ordered Ta0.25Nb0.75Ru (space group P4/mmm), (104) surface plane, terminated by 2 Ru, with TaNb3 beneath by r²SCAN -> mean in-plane tensile surface stress 3.6 N/m
rock-salt HgSe, (210) surface plane, HgSe-terminated, with HgSe beneath by r²SCAN -> mean in-plane tensile surface stress -0.1 N/m
HgSSn (space group P2_1/m), (100) surface plane, Hg-terminated, with Sn beneath by r2SCAN+rVV10 -> mean in-plane tensile surface stress 0.5 N/m
Nb4O15Sr5 (space group P-3c1), (0001) surface plane, Sr-terminated, with 3 O beneath by r²SCAN -> mean in-plane tensile surface stress -0.9 N/m
CuC2S2O6F6 (space group P-1), (111) surface, ending in CS over OF by r2SCAN+rVV10 -> mean in-plane tensile surface stress 0.4 N/m
Sc5In2Te2 (space group Cmce), (110) surface, ending in half a plane of Sc over Sc and In by r²SCAN -> mean in-plane tensile surface stress 1.1 N/m
Ba2FeN2Ni2 (space group Cmce), (001) surface plane, terminated by a half-occupied layer of Fe, with Ba beneath by r²SCAN -> mean in-plane tensile surface stress 1.5 N/m
Au4CeSi2 (space group Cmmm), (001) surface plane, terminated by a half-occupied layer of CeAu2, with Au2Si2 beneath by r²SCAN -> mean in-plane tensile surface stress 2.5 N/m
B1 LaSb, (111) surface plane, terminated by a half-occupied layer of La, with Sb beneath by r2SCAN+rVV10 -> mean in-plane tensile surface stress -0.4 N/m
BaMn2O3 (space group Immm), (010) surface plane, BaMn2O3-terminated, with BaMn2O3 beneath by r2SCAN+U -> mean in-plane tensile surface stress 2.2 N/m
CaHf2Rh3 (space group P4/mmm), (101) surface plane, terminated by a half-occupied layer of CaRh, with Rh beneath by r²SCAN -> mean in-plane tensile surface stress 1.0 N/m
HgIn4Te3 (space group Pmn2_1), (010) surface plane, terminated by 2 In, with Hg beneath by r2SCAN+rVV10 -> mean in-plane tensile surface stress 0.2 N/m
6-MnP4 (space group P-1), (010) surface, ending in MnP4 over MnP2 by r²SCAN -> mean in-plane tensile surface stress 0.6 N/m
La6OsI10 (space group P-1), (001) surface, ending in I over I and I by r2SCAN+rVV10 -> mean in-plane tensile surface stress 0.0 N/m
CuGd2O4 (space group Cmce), (100) surface plane, terminated by a half-occupied layer of CuO2, with Gd beneath by r²SCAN -> mean in-plane tensile surface stress -0.4 N/m
BaGe12Pt4 (space group Im-3), (100) surface plane, terminated by a half-occupied layer of Pt, with 4 Ge beneath by r²SCAN -> mean in-plane tensile surface stress -0.5 N/m
SnTa3 (space group Pm-3n), (110) surface plane, terminated by a half-occupied layer of Sn, with Ta beneath by r²SCAN -> mean in-plane tensile surface stress 3.4 N/m
SrSc3(BO3)4 (space group R32), (01-12) surface, ending in half a plane of O over ScB, half a plane of O and O by r²SCAN -> mean in-plane tensile surface stress 0.7 N/m
Ag2Zn2F7 (space group Fd-3m), (110) surface, ending in half a plane of AgZn over 2 F by r²SCAN -> mean in-plane tensile surface stress 0.7 N/m
Cu4Sc3Si4 (space group Immm), (121) surface plane, Cu-terminated, with Si beneath by r²SCAN -> mean in-plane tensile surface stress 1.1 N/m
OS2Tm2 (space group P2_1/c), (10-2) surface plane, S-terminated, with Tm beneath by r²SCAN (remark: 4f levels left out) -> mean in-plane tensile surface stress 1.2 N/m
InMg3Pd4 (space group I4/mmm), (101) surface plane, terminated by a half-occupied layer of Mg, with Pd, Mg, Pd and In beneath by r²SCAN -> mean in-plane tensile surface stress 1.0 N/m
LaSn2 (space group Cmmm), (001) surface, ending in half a plane of Sn over La2Sn by r²SCAN -> mean in-plane tensile surface stress 0.1 N/m
Ge2LaPd2 (space group I4/mmm), (103) surface plane, Pd-terminated, with Ge beneath by r²SCAN -> mean in-plane tensile surface stress 0.8 N/m
GaZr5 (space group Cmmm), (110) surface plane, terminated by a half-occupied layer of Zr, with Zr and Zr beneath by r²SCAN -> mean in-plane tensile surface stress 2.4 N/m
Br2Cr (space group C2/m), (100) surface plane, Br-terminated, with Cr beneath by r2SCAN+U+rVV10 -> mean in-plane tensile surface stress 0.2 N/m
AgBa2Pt2 (space group Immm), (011) surface plane, terminated by a half-occupied layer of Ag, with Pt beneath by r²SCAN -> mean in-plane tensile surface stress 0.7 N/m
Sc3As2 (space group Pnma), (101) surface, ending in Sc over Sc and ScAs2 by r²SCAN -> mean in-plane tensile surface stress 0.6 N/m
BiIrO6Sr2 (space group R-3), (0001) surface plane, terminated by a half-occupied layer of Bi, with Sr beneath by r²SCAN -> mean in-plane tensile surface stress 2.8 N/m
Be13Tm (space group Fm-3c), (100) surface plane, terminated by a half-occupied layer of Tm, with 2 Be beneath by r²SCAN -> mean in-plane tensile surface stress 1.1 N/m
cubic BaCl2 (space group Fm-3m), (111) surface, ending in Cl over Ba by r2SCAN+rVV10 -> mean in-plane tensile surface stress 0.7 N/m
pyrochlore Gd2O7Ru2, (100) surface plane, terminated by a half-occupied layer of Gd2Ru2, with O beneath by r²SCAN -> mean in-plane tensile surface stress -1.1 N/m